Simulation summary

DFT (PBEsol) gives the band of the Si-Cl stretch of Cl bonded to Si (one mode per cell) at the reacting site before the step SiCl2(g) + Cl* → SiCl3* (at a surface Si atom) on chlorine-covered 2×1 silicon (001) surface (lateral cell size 2.4 nm²) a harmonic vibrational frequency of 540 1/cm.